Simulation summary

With r2SCAN on r2SCAN+rVV10 geometries, we obtain for a surface W atom (bonded to 10 W, and to O of the adsorbate; level with the adsorbate-free surface's top heavy atom; one of 6 alike) beside reacted RuO4 (split into Ru (on W) and 4 × O (on W)) on bare W(110) (coverage 0.88 per nm²) (remark: other products may be lower) a Bader charge of W (ground state) of 0.34 e, a Bader charge of W (with the core hole, counting its charge) of -0.22 e and a range of the initial-state W 4f7/2 shifts over the like atoms (highest less lowest) of 0.30 eV.